SOGGA run on tetragonal Al2Se4Te (I4/m, #87) finished: directional harmonic mean hole mass ⟨1/m_h*⟩⁻¹ = 0.836 m₀, Voigt–Reuss–Hill shear modulus = 24.40 GPa, Young's modulus (Voigt–Reuss–Hill average) = 56.58 GPa, single-crystal elastic constant C11 = 59.31 GPa, single-crystal elastic constant C12 = -0.99 GPa, single-crystal elastic constant C13 = 12.47 GPa
DFT-r2SCAN run on orthorhombic GeSiSrZn2 (Fmm2, #42) finished: lattice parameter along the a axis = 6.159 Å, unit-cell edge length b = 6.167 Å, cell parameter along the c axis = 10.31 Å, calculated density = 5.411 g/cm³, mean nearest-neighbor separation = 2.656 Å, average distance between Zn and its 4 nearest neighbours = 2.564 Å